DFT results

HfSiO4 (I41/amd), B atom occupying a Si lattice site, charge 0, spin 1/2, about Cs symmetry, nucleus: Hf with 8 O at 2.06 to 2.30 Å, 2.3 Å from the atom with the most spin by PBEsol on HSE06 geometries (remark: the isotropic part lacks core polarization) → isotropic ¹⁷⁷Hf hyperfine coupling a -8.74 MHz, axial ¹⁷⁷Hf hyperfine coupling b (A∥ = a + 2b) -0.46 MHz